Calculated properties

HSE06 run on Pb₄SnS₂Se₃ (space group R3̄m, rhombohedral) finished: formation enthalpy = -0.55 eV per atom
r²SCAN run on V₅MnSi₂ (space group P4̄m2, tetragonal), +1.5% [001] uniaxial strain, lateral dimensions fixed finished: average nearest-neighbor distance ⟨dNN⟩ = 2.385 angstrom, smallest first-neighbour distance of manganese = 2.352 angstrom, largest Mn–ligand distance in the first coordination shell = 2.835 angstrom
r²SCAN run on Nb₂VN₃ (space group R32, rhombohedral), +0.8% strain applied along the [11̄00] axis finished: cell parameter along the c axis = 8.401 angstrom, mass per unit volume = 7.569 g/cm^3, average nearest-neighbor distance ⟨dNN⟩ = 2.166 angstrom, smallest first-neighbour distance of vanadium = 2.172 angstrom, largest V–ligand distance in the first coordination shell = 2.184 angstrom, mean transverse normal strain = -0.178 %
PBEsol run on Ag₂Ge₃ (space group P6₃/mmc, hexagonal) (remark: doubtful) finished: D(E) averaged from about 0.2 eV below to about 0.2 eV above EF = 0.478 states/eV per atom
HSE06 run on titanium(IV) oxide(B), +1% strain applied along the [100] axis finished: calculated Eg (direct) = 4.530 eV; vs experiment: unstrained TiO2 (anatase, I41/amd): smallest direct gap 3.5 eV
r2SCANh run on C10H2F4O2S (space group P-1) finished: calculated band gap = 3.94 eV
MEAM (force field) run on NiCu₅ (space group Cmmm, orthorhombic), external pressure of 2.5 GPa finished: mean atomic volume = 11.5 Å^3/atom
BLYP run on PbGe3O8 (space group C2/m), +1.6% uniaxial strain along [010] (remark: doubtful: the gap is so narrow that the bands may be crossed or inverted) finished: calculated Eg (direct) = 0.027 eV
revPBE0 run on YSb₂O₄Cl (space group P4/mmm, tetragonal) finished: calculated Eg (direct) = 3.084 eV
PET-OMat-S (machine-learned potential) run on In₂Al₅P₃Bi₄ (space group R3m, rhombohedral) finished: softest optical mode frequency at q = 0 (negative if unstable) = 20.07 cm^-1
HSE06 run on InAl₃N₂P₂ (space group Cmm2, orthorhombic), at the lattice parameters of InAl₃N₂As₂ finished: calculated band gap = 0.00 eV
HISS run on Ti₃SnN (space group Cmcm, orthorhombic) finished: mean atomic volume = 14.6 Å^3/atom